DFT results

| Formula | System | Method | Remark | Decadic logarithm of the reactive sticking coefficient at 300 °C in the absence of blocking by the layer |
|---|---|---|---|---|
| reaction N2H4* → 2 NH2* on Mo(110) precovered with 1.1 PhMe per nm² | 1.75 nm² cell | harmonic transition-state theory on optB88-vdW//rev-vdW-DF2 | the same calculation in rev-vdW-DF2 missed its lab check on clean surfaces' barriers; any barrier to entering the layer is left out | 0.0 |